Simulation summary

crystal	system	functional	remark	RMS deviation of per-atom initial-state N 1s shifts from their mean [eV]
amorphous Ta2O5 sandwiched between TiN(001) electrodes	mean line of the regular N atoms inside the electrode in a stack	PBEsol on r2SCAN geometries	one small model of the interface	0.05